DFT results

According to r2SCAN, Ir$_2$Al$_8$Ge in C2/m, #12 has a lightness in the CIE L*a*b* color space of 79, a CIELAB a* of 0.00, a CIELAB b* (+ yellow, − blue) of -3 and a CIELAB chroma C* of 3.
At the r2SCAN+rVV10 level, NiBi$_3$Te in P2$_1$/m, #11 shows a lightness in the CIE L*a*b* color space of 80, a CIELAB a* of -1, a CIELAB b* (+ yellow, − blue) of 0.00 and a CIELAB chroma C* of 1.